Crystal	Symmetry	Case	Method	Remark	Result
Nb$_4$N$_5$	I4/m	-	DFT (r2SCAN)	-	density of states within about 0.2 eV of the Fermi level 0.201 states/eV per atom
La2BiS	R-3m	Se substituting for S, 25% Se	HISS	-	density of states within about 0.4 eV of the Fermi level 0.361 states/eV per atom
Zn$_2$CdMg$_2$Te$_5$	I$\bar{4}$m2	Mg-site Cu (Cu$_\text{Mg}$), substituted fraction x = 1/10	DFT (r2SCAN)	-	substitution energy 2.66 eV
ZrNbRu2	Fm-3m	(110) surface, 9.0 Å film	DFT (PBEsol)	-	surface energy 2.08 J/m2
Ba2Au5Ga	I4mm	(100) surface, 9.8 Å film	optB88-vdW	-	density of states within about 0.2 eV of the Fermi level 0.422 states/eV per atom
FeGeOS	P2$_1$2$_1$2$_1$	-	DFT (PBEsol)	-	volume 14.4 Å³/atom
bridgmanite (magnesium metasilicate)	-	Mg-site Cr (Cr$_\text{Mg}$), substituted fraction x = 1/8	DFT (PBEsol)	-	lattice constant a 4.952 Å; lattice constant b 6.945 Å; lattice constant c 4.793 Å; mean distance from the doped site to its 8 nearest neighbours 2.232 Å; change in volume per atom 0.662 %
Ta$_2$PtS$_6$	C2/m	S-site Br (Br$_\text{S}$) (site 2 of 3), substituted fraction x = 1/18	BEEF-vdW	-	density of states within about 0.4 eV of the Fermi level 0.147 states/eV per atom
Ga3AlB3N7	R3m	O substituting for N (site 7 of 7), 3.57% O	B1WC	doubtful	net spin moment of the cell 0.000 μB; largest spin moment on one atom 0.000 μB
Bi2S3	P-1	neutral Bi vacancy (site 3 of 3), 30-atom cell	TASK	doubtful	net spin moment of the cell 0.332 μB; largest spin moment on one atom 0.047 μB
W2MoN3	C2	neutral N vacancy, 36-atom cell	DFT (r2SCAN)	-	mean outward shift of the defect site's first shell of neighbours -0.024 Å; largest shift of a host atom 0.097 Å
C15 Co$_2$Ti	-	Ti-site Hf (Hf$_\text{Ti}$), substituted fraction x = 1/8	optB88-vdW	-	density of states within about 0.4 eV of the Fermi level 1.402 states/eV per atom
NiCo$_8$Fe$_2$Mn	Cmm2	(010) face, 15.7 Å slab	HSE12	-	density of states within about 0.2 eV of the Fermi level 0.171 states/eV per atom; spin polarisation near the Fermi level -0.52 %; largest spin moment on one atom 3.891 μB
Co$_2$La$_2$Ge$_2$N	C2/m	(010) face, 3.9 Å slab	DFT (r2SCAN)	-	density of states within about 0.2 eV of the Fermi level 0.684 states/eV per atom
Cd$_2$HfMg	P4/mmm	-	BLYP	-	density of states within about 0.4 eV of the Fermi level 0.478 states/eV per atom
plutonia	Fm$\bar{3}$m	O-site N (N$_\text{O}$), substituted fraction x = 1/16	DFT (r2SCAN)	doubtful	spin polarisation near the Fermi level 100 %
InZnRhSr	R3m	(11$\bar{2}$0) face, 6.6 Å slab	DFT (r2SCAN)	-	mean distance to the nearest neighbour 2.720 Å; distance between the film's outermost nuclei 4.650 Å; shortest distance between two atoms 2.474 Å
Y3Ru2Au	P4/mmm	-	hybrid DFT (HSE06)	doubtful: it includes the strain energy of another functional's geometry	formation energy -0.63 eV/atom
Ag$_2$BaSiSe$_2$Te$_2$	C2	Se-site As (As$_\text{Se}$), substituted fraction x = 1/8	MACE-MPA-0+D3(BJ) (machine-learned potential)	-	substitution energy 1.25 eV
Nb4V2Mo3	P-3m1	(11-20) surface, 6.7 Å film	r2SCAN+SOC	-	surface energy 2.66 J/m2
AlZr$_2$Si$_2$	-	slab model of the (100) surface, approximately 8 Å thick, indexed in the ordered unit cell, with Ga on the outermost Al sites	MS-PBEl	-	density of states within about 0.2 eV of the Fermi level 0.493 states/eV per atom
α-plumbic oxide	-	Pb-site Ni (Ni$_\text{Pb}$), substituted fraction x = 1/8	r2SCAN+rVV10	-	substitution energy 1.67 eV
RuBa$_3$N$_3$	P6$_3$/m	-	hybrid DFT (HSE06)	-	density of states within about 0.4 eV of the Fermi level 0.614 states/eV per atom
V2Ru4GaSi	P42/mmc	-	DFT (PBEsol)	-	formation energy -0.49 eV/atom